Computed values

YCoSi2 (space group P6_3/mmc) by DFT (r2SCAN) -> G 90 GPa, Young's modulus of elasticity 221 GPa
CuAl2PN4 (space group Pnma) by DFT (r2SCAN) -> G 104 GPa, Young's modulus of elasticity 268 GPa